DFT results

* (110) TaSe₄ surface [P4/mcc], 8.3 Å film: PBEsol (remark: doubtful) DOS near EF (about ±0.2 eV) 0.409 states/eV per atom
* (100) WZr₂Si₂ surface [P4/mbm], 13.3 Å film: HSE06 DOS near EF (about ±0.2 eV) 0.535 states/eV per atom
* Pd2CuSn4 [R-3m], (0001) surface, 9.0 Å film: HSEsol DOS near EF (about ±0.2 eV) 0.508 states/eV per atom
* (100) V₅Ti surface [Cmmm], 6.5 Å film: r2SCAN+D3(BJ)-ATM DOS near EF (about ±0.2 eV) 1.591 states/eV per atom
* Ti6IrCo [I4/mmm], (100) surface, 8.5 Å film: PBEsol DOS near EF (about ±0.2 eV) 1.111 states/eV per atom, largest atomic spin magnetic moment 0.000 μ_B
* MoNbS₂Se₂ [C2/m], two-dimensional crystal, 1 layer: r2SCAN+D3(BJ) DOS near EF (about ±0.2 eV) 0.491 states/eV per atom
* V5Se4 [I4/m], (110) surface, 13.0 Å film: HSE06 DOS near EF (about ±0.2 eV) 0.386 states/eV per atom
* (100) RhBa₃ surface [Cmcm], 10.6 Å film: PBEsol DOS near EF (about ±0.2 eV) 0.996 states/eV per atom
* SrRuGe3 [P63/mmc]: HSE06 (remark: doubtful) DOS near EF (about ±0.2 eV) 0.159 states/eV per atom
* (112̄0) Sn₆CuAu₅ surface [P3̄1m], 3.7 Å film: HSE06 DOS near EF (about ±0.2 eV) 0.400 states/eV per atom
* (100) AlPt₂Sc₃ surface [Immm], 7.1 Å film: LDA DOS near EF (about ±0.2 eV) 0.744 states/eV per atom
* (010) AlCo₂Zr₂ surface [Immm], 7.8 Å film: HSE06 DOS near EF (about ±0.2 eV) 0.470 states/eV per atom
* (100) In₅Nb₂ surface [P4/mbm], 15.0 Å film: r2SCAN+D3(BJ) DOS near EF (about ±0.2 eV) 0.632 states/eV per atom
* (100) Mo₂WTa₃ surface [Cmmm], 4.6 Å film: HSEsol+SOC DOS near EF (about ±0.2 eV) 0.951 states/eV per atom
* ZnY₅ [P4/mmm]: PBEsol DOS near EF (about ±0.2 eV) 1.300 states/eV per atom
* YOs2Si2 [I4/mmm], (100) surface, 8.2 Å film: LDA DOS near EF (about ±0.2 eV) 0.854 states/eV per atom
* SrMgAu [Pnma], (001) surface, 4.5 Å film: r2SCAN DOS near EF (about ±0.2 eV) 0.572 states/eV per atom
* (110) PtTa surface [Pmma], 8.7 Å film: HSE06 DOS near EF (about ±0.2 eV) 0.487 states/eV per atom
* IrVNbTi [F4̄3m]: r2SCAN DOS near EF (about ±0.2 eV) 0.657 states/eV per atom, mean Fermi speed 4.211 10⁵ m/s
* PdCo₂Fe₂, film, in (101) orientation,, about 11 Å thick (on the ordered crystal's own axes): PBEsol DOS near EF (about ±0.2 eV) 0.858 states/eV per atom, electron spin polarization in an energy window around EF -50.62 %, largest atomic spin magnetic moment 2.991 μ_B
* (100) Ga₃PtRu₂ surface [Cmmm], 8.4 Å film: WC DOS near EF (about ±0.2 eV) 0.628 states/eV per atom
* (010) Y₂Sb surface [Pnma], 8.6 Å film: r2SCAN DOS near EF (about ±0.2 eV) 1.188 states/eV per atom
* Sn₄Cu₂Ag [R3̄m]: r2SCAN (remark: doubtful) DOS near EF (about ±0.2 eV) 0.397 states/eV per atom
* (101̄1) AlYSi₂ surface [P3̄m1], 13.5 Å film: r2SCAN+SOC (remark: doubtful) DOS near EF (about ±0.2 eV) 0.415 states/eV per atom